With r2SCAN+rVV10, we obtain for rock-salt HoAs(100)/tetragonal LaCuOSe(102) a shortest interfacial contact distance of 2.20 Å and an interface dipole barrier of 0.549 eV.
With r2SCAN+rVV10 with HSE06 band edges, we obtain for the cubic Ar(100)/monoclinic La2Si2O7(011) interface a valence band offset of Ar with respect to La2Si2O7 of -5.60 eV and a conduction band offset of Ar with respect to La2Si2O7 of -2.14 eV.
Calculations on Im-3m V(100) on Pnma SrZrO3(010) with r2SCAN+rVV10 with HSE06 band edges (remark: this method failed a lab check: a barrier's change between two metals on one substrate) yield an Ec − EF at the interface of 1.40 eV and an EF − Ev at the interface of 3.90 eV.
With r2SCAN+rVV10 with HSE06 band edges, we obtain for F-43m InSb(111)B on P63/mmc MoTe2(0001), fit 2 a valence band offset of InSb with respect to MoTe2 of 0.878 eV and a conduction band offset of InSb with respect to MoTe2 of -0.242 eV.
With r2SCAN+rVV10 with HSE06 band edges, we obtain for Pnnm PtGe2(010) on P63/mmc InGaO3(11-20) (remark: this method failed a lab check: a barrier's change between two metals on one substrate) an Ec − EF at the interface of -0.0476 eV and an EF − Ev at the interface of 3.34 eV.
With r2SCAN+rVV10 with HSE06 band edges, we obtain for I4/mmm Ca4Bi2O(001) on Pm-3m Ca3BiN(100) a valence band offset of Ca4Bi2O with respect to Ca3BiN of -1.02 eV and a conduction band offset of Ca4Bi2O with respect to Ca3BiN of -0.801 eV.
With r2SCAN+rVV10, we obtain for C15 YRh2(110)/tetragonal Ba3SiO5(112) (remark: this method failed a lab check: work of separation) a work of separation (WoS) of 1.54 J/m².
With r2SCAN+rVV10, we obtain for Fm-3m Al(100) on P63/m Ba4Ta2O9(10-12), fit 2 a shortest interfacial contact distance of 1.78 Å and an interface dipole barrier of 2.52 eV.
With r2SCAN+rVV10 with HSE06 band edges, we obtain for P-3m1 PtSe2(0001) on Pnma MoO3(100) (remark: this method failed a lab check: a barrier's change between two metals on one substrate) an Ec − EF at the interface of 0.307 eV and an EF − Ev at the interface of 2.90 eV.
With r²SCAN, we obtain for Ra3Lu4O9 [R-3m] a bulk modulus of 116 GPa.
With r2SCAN+rVV10, we obtain for cubic NiAl(111)/zircon-type YVO4(100) (remark: this method failed a lab check: work of separation) a work of separation (WoS) of 1.32 J/m².
With a dielectric-dependent hybrid + SOC, we obtain for the junction between KxAg1−xNbO3 (x = 0.5) and BaTiO3, (001) orientation, at the in-plane lattice constant of K0.5Ag0.5NbO3 a valence band offset of K0.5Ag0.5NbO3 with respect to BaTiO3 of 0.0492 eV, a calculated band gap Eg of K0.5Ag0.5NbO3 of 2.73 eV and a calculated band gap Eg of BaTiO3 of 3.20 eV.